First-principles data

At the HSE06 level, the (110) surface of PtIn5 (I4/mcm) (10.5 Å film) shows a computed band gap of 0.00 eV.
At the HSE06+D3 level, a two-dimensional crystal of CaOBr (#12) (2-layer) shows a computed band gap of 4.83 eV.
At the LDA level, a (110)-oriented surface of AgIn₄ (#139) (film thickness 7.0 Å) shows a computed band gap of 0.00 eV.
According to PBEsol, a (101̄0)-oriented surface of Fe₂PtNi (#166) (film thickness 5.3 Å) has a computed band gap of 0.00 eV.
At the HSE12s level, a (110)-oriented surface of Pd₅Zn₄Al (#123) (film thickness 6.6 Å) shows a computed band gap of 0.00 eV.
According to vdW-DF-cx, Au₃CuIn (#59) has a computed band gap of 0.00 eV.
According to HISS, the (110) surface of KLiMgO2 (C2/m) (9.5 Å film) has a computed band gap of 3.86 eV.
At the PBEsol+SOC level, Sc₂HfGa (#123) shows a computed band gap of 0.00 eV.
According to HSE12, CsSr₂SbO₅ (#71) has a computed band gap of 4.65 eV.
According to HSE06, a (001)-oriented surface of Pt₂Ni₈Ga (#12) (film thickness 10.9 Å) has a computed band gap of 0.00 eV.
At the optB88-vdW level, the (010) surface of CaScCuSe3 (P21/m) (7.7 Å film) shows a computed band gap of 1.53 eV.
At the HSE06 level, a (112̄0)-oriented surface of Sc₃HfPd₄ (#166) (film thickness 11.6 Å) shows a computed band gap of 0.00 eV.